Calculated properties

When ZnHg3S3Te in Pmn21 is calculated with r²SCAN-L (remark: doubtful: the gap is so narrow that the bands may be crossed or inverted), the calculated band gap is 0.1 eV.

We ran DFT (PBEsol) on ordered Cs0.5Na0.5AuF4 in Imm2, no. 44 and found that its calculated smallest direct gap is 2.623 eV.

We ran r2SCAN meta-GGA on Ti2GaB3 in Imm2, no. 44 and found that its DOS near EF (about ±0.4 eV) is 0.177 states/eV per atom and its highest zone-center phonon frequency of the computed cell is 831.6 cm⁻¹.

We ran r2SCAN meta-GGA on Li2MgSnSe2Te2 in C2, no. 5 (remark: doubtful) and found that its reciprocal of the direction-averaged inverse hole effective mass is 0.660 m₀.

We ran SevenNet-0 (machine-learned potential) on Sr2CaNi3Si6 in C2/m, no. 12 and found that its lowest optical phonon frequency at Γ (imaginary shown as negative) is 42.30 cm⁻¹.

When Co5Al4Sn in P4/mmm, no. 123 is calculated with r2SCAN meta-GGA (remark: without LO-TO splitting), the maximum zone-center phonon frequency (no LO-TO splitting) is 426 cm⁻¹.

When Au4SnSb in P4mm is calculated with HSE06 hybrid DFT (remark: doubtful: it relaxed to a cell whose proportions differ from the given one's by over 8%), the DOS near EF (about ±0.2 eV) is 0.254 states/eV per atom.

We ran DFT-LDA on PtF2Br2 in Cmmm, no. 65 (remark: without LO-TO splitting) and found that its maximum zone-center phonon frequency (no LO-TO splitting) is 551 cm⁻¹.

We ran r²SCANh on CaIn2P2 in R-3m, no. 166 (same cell size and shape as SrIn2P2) and found that its calculated band gap is 1.0 eV.

We ran HSE06 hybrid DFT on HfNb2TiC4 in P2/m and found that its DOS near EF (about ±0.2 eV) is 0.258 states/eV per atom.

We ran HSE06+BSE on BaPbMo2O8 in I-4, no. 82 and found that its exciton binding energy (lowest direct state) is 1.179 eV, its lowest bright exciton energy is 3.670 eV and its real part of the complex refractive index at 589 nm with excitonic effects is 2.259.

We ran r2SCAN meta-GGA on LaRu2GeP in I4mm, no. 107 (same cell size and shape as SrRu2GeP) and found that its ρab (phonon-limited, 300 K) is 49.73 micro-ohm cm, its c-axis electron-phonon resistivity at 300 K is 17.96 micro-ohm cm, its λep is 0.358 and its mean free path of electrons at 300 K is 6.222 nm.

We ran DFT (PBEsol) on Cd2HgS2Te in Imm2, no. 44 (+3% isotropic strain within the (010) plane) and found that its lowest optical phonon frequency at Γ (imaginary shown as negative) is 29.51 cm⁻¹.

When BaHfP2O8 in P-3m1 is calculated with SevenNet-0+D3(BJ) (machine-learned potential), the B0 is 70 GPa.

We ran DFT (PBEsol) on BeCd6SeTe6 in R3m (remark: without LO-TO splitting) and found that its maximum zone-center phonon frequency (no LO-TO splitting) is 478 cm⁻¹.

When CdGa2SiO6 in R3, no. 146 is calculated with r2SCAN meta-GGA, the calculated band gap is 3.0 eV.